Within WC, hexagonal U-Ag-Al compound UAgAl (space group P6₃/mmc, No. 194) is found to have a calculated electronic band gap of 0.00 eV. SrO2 (space group Pa-3) was studied in DFT-PBEsol, where its calculated electronic band gap equals 3.04 eV. Within DFT-HSE06, tetragonal Ba1 Ca1 Cu1 Ge3 Zn4 (space group P4̄m2, No. 115) ((001)-plane biaxial strain: +3%) is found to have a calculated electronic band gap of 0.00 eV. Within PBE0@PBE, monoclinic Bi2 Cl8 Mg3 S2 (space group C2/m, No. 12) is found to have a calculated electronic band gap of 3.71 eV. cubic barium uranium chromium oxide (Ba₂UCrO₆) (space group Fm3̄m, No. 225) was studied in DFT-HSE06, where its calculated electronic band gap equals 3.81 eV. Within HSEsol, tetragonal Cu-Ag-Al compound Cu₄AgAl₅ (space group P4/mmm, No. 123) (uniaxial strain ε = +1.2% along [110]) is found to have a calculated electronic band gap of 0.00 eV. orthorhombic lithium tin lead oxide (Li₈SnPbO₈) (space group Amm2, No. 38) was studied in DFT (LDA), where its calculated electronic band gap equals 1.97 eV. Within LC-ωPBE, triclinic C₇H₉NO₆S (space group P1̄, No. 2) (external pressure of 1.5 GPa) is found to have a calculated electronic band gap of 9.12 eV. cubic manganese iron arsenide (Mn₂FeAs) (space group F4̄3m, No. 216) (uniaxial strain ε = -0.5% along [111]) was studied in PBEsol+DMFT, where its calculated electronic band gap equals 0.00 eV. Within DFT (LDA), triclinic C₁₀H₁₈Br₂N₄S₂Sn (space group P1̄, No. 2) (external pressure of 2 GPa) is found to have a calculated electronic band gap of 3.37 eV. Within MS-PBEl, cubic magnesium palladium boride (Mg₂Pd₆B) (space group Fm3̄m, No. 225) (uniaxial strain ε = +3% along [110]) is found to have a calculated electronic band gap of 0.00 eV. monoclinic Ga1 In1 Mg1 O6 Zn2 (space group Pm, No. 6) ((001)-plane biaxial strain: +1.5%) was studied in PBE0@PBE, where its calculated electronic band gap equals 3.38 eV. orthorhombic Al1 Cu2 Ga4 In1 La2 (space group Pmm2, No. 25) was studied in DFT-r2SCAN, where its calculated electronic band gap equals 0.00 eV. monoclinic As1 Bi2 P1 Sc4 (space group P2/m, No. 10) ((010)-plane biaxial strain: -1%) was studied in DFT-HSE06, where its calculated electronic band gap equals 0.00 eV. Within DFT-HSE06, rhombohedral Co1 Ge2 Ni1 Si2 (space group R3m, No. 160) is found to have a calculated electronic band gap of 0.00 eV. Within DFT (LDA), rhombohedral Cu1 In1 O6 Si2 (space group R3, No. 146) is found to have a calculated electronic band gap of 0.35 eV. LaY2In3Se6 (space group C2/c) was studied in DFT-HSE06, where its calculated electronic band gap equals 1.45 eV. Within HSE06+D3, C4H10N2O2 (space group Pnma) (+0.8% biaxial strain in the (100) plane) is found to have a calculated electronic band gap of 6.15 eV. CdHg2Zn2S5 (space group R3m) (at 4 GPa) was studied in DFT-r2SCAN, where its calculated electronic band gap equals 0.73 eV. Within HSE06@PBE, trigonal Cd2 S2 Se1 Zn1 (space group P3m1, No. 156) (external pressure of 3 GPa) is found to have a calculated electronic band gap of 1.64 eV. Within r2SCAN+D3(BJ), triclinic C₂₀H₁₄N₂O₈ (space group P1̄, No. 2) (external pressure of 8 GPa) is found to have a calculated electronic band gap of 1.63 eV. Sc5MnPd4 (space group P4/mmm) (spins ferromagnetic) was studied in DFT (LDA), where its calculated electronic band gap equals 0.00 eV. CO2 (space group R-3c) (at 2 GPa) was studied in HSE06+D3, where its calculated electronic band gap equals 8.55 eV. YHgSTe (space group R-3m) was studied in DFT-HSE06, where its calculated electronic band gap equals 0.00 eV. Within BEEF-vdW, cubic Au1 Ge1 Sb1 (space group P2₁3, No. 198) (constrained to the AuSnSb lattice) is found to have a calculated electronic band gap of 0.00 eV. hexagonal Al1 La1 O1 Si1 (space group P6₃mc, No. 186) (external pressure of 7.5 GPa) was studied in r2SCAN0, where its calculated electronic band gap equals 1.79 eV. Within DFT-HSE06, IrCo4Ni3 (space group P3m1) is found to have a calculated electronic band gap of 0.00 eV. Within LAK, AlGa (space group R-3m) (-0.5% biaxial strain in the (0001) plane) is found to have a calculated electronic band gap of 0.00 eV. tetragonal Mo-Ir-Pt compound MoIr₃Pt₄ (space group I4/mmm, No. 139) was studied in DFT-r2SCAN, where its calculated electronic band gap equals 0.00 eV. low-temperature monoclinic barium bismuth oxide (space group P2₁/c, No. 14) was studied in DFT-r2SCAN, where its calculated electronic band gap equals 0.17 eV. monoclinic As1 C4 Nb6 P3 Ti2 (space group Cm, No. 8) was studied in HSE12s, where its calculated electronic band gap equals 0.00 eV. hexagonal manganese carbide (Mn₂C) (space group P6₃/mmc, No. 194) was studied in TM, where its calculated electronic band gap equals 0.00 eV.